{"formula": "rhombohedral AgMn6VO12", "sg": "R-3", "xc": "PBE+U", "largest spin moment on one atom [μB]": 3.950}
{"formula": "trigonal LiPbCoF6", "sg": "P321", "xc": "DFT (r2SCAN)", "largest spin moment on one atom [μB]": 3.220}
{"formula": "BaMnAsBi", "sg": "I4/mmm", "xc": "hybrid DFT (HSE06)", "largest spin moment on one atom [μB]": 4.233}
{"formula": "triclinic Na2CrGe3O9", "sg": "P1", "xc": "DFT (r2SCAN)", "largest spin moment on one atom [μB]": 2.110}